DFT results

crystal; case; theory; remark; result
bare Ru(0001) slab; "surface Ru atom (bonded to 9 Ru, and to Si of the adsorbate; level with the adsorbate-free surface's top heavy atom) beside the adsorbed product of the step SiMe3(NMe2) → SiMe3* + NMe2*, surface coverage 0.99 nm⁻²"; PBEsol ΔSCF on r²SCAN+rVV10 geometries; "its lab check passed, but had no case like this; the product may have lower forms"; "BE(Ru 3d5/2) relative to the Fermi edge with single-line experimental calibration 279.56 eV; ruthenium 3d5/2 core-electron binding energy shift (ΔCEBE) from the same level in the substrate -0.43 eV"
pristine RuAl(110); "surface Ru atom (bonded to 6 Al and 4 Ru, and to Br of the adsorbate; 0.1 Å above the adsorbate-free surface's top heavy atom; one of 4 alike) beside intact adsorbed TiBr4, surface coverage 1.00 nm⁻²"; RPBE ΔSCF on r²SCAN+rVV10 geometries; "its lab check passed, but had no case like this; partly dissociated, with a bond stretched by over 18%; its calibration, in a metal, may not carry over; at best metastable, as a reacted form is lower"; BE(Ru 3d5/2) relative to the Fermi edge with single-line experimental calibration 278.67 eV
silicon (100) surface in the 2×1 reconstruction with one hydrogen atom bonded to each dimer atom; "Ru atom (in C5H5Ru; bonded to 5 C, and to 3 Si of the surface) of the adsorbed product of the step Si-H* + RuCp2 → Si-Ru(C5H5)* + CpH, surface coverage 0.85 nm⁻²"; HSE06 ΔSCF on r²SCAN+rVV10 geometries; "its lab check passed, but had no case like this; its calibration, in a metal, may not carry over; the product may have lower forms; less sure, as electrons probably drifted into a level that the hole pulls down; less sure for a transition metal in a compound"; Ru 3d5/2 binding energy (referenced to the vacuum level of the adsorbate-free surface, calibrated to one measured line) 284.84 eV